1. AlN in the NaCl (B1) structure containing 4.17% calcium and 2.08% tantalum on the metal sites, fully relaxed Al45Ca2TaN48 supercell, one special quasi-random structure: GGA-PBEsol (remark: not checked against measurements) a-axis length 4.096 angstrom
2. polar orthorhombic (Pca21) HfO2 with Si on 6.25% of the cation sites, (111) film, 0% epitaxial strain, one Hf30Si2O64 SQS supercell: LDA (remark: not checked against measurements) a-axis length 5.220 angstrom, lattice parameter b 4.937 angstrom, c-axis lattice constant 4.961 angstrom